| Crystal | Symmetry | Case | Functional | E_strained − E_unstrained [meV per atom] | ⟨σ∥⟩ (tension positive) [GPa] |
|---|---|---|---|---|---|
| NaSn₂As₂ | R3̄m, no. 166 | +1% biaxial strain in the (0001) plane, other dimensions held | PET-OMat-S (machine-learned potential) | 1.745 | 1.030 |